At the r2SCAN level, V6Mo5Sb (space group Immm) shows a reflectance dip wavelength of 530 nm and a reflectance R(λ_dip) of 56 %.
At the r2SCAN level, SrMg2Pt2 (space group I4/mmm, tetragonal) shows a heat of formation of -0.85 eV per atom.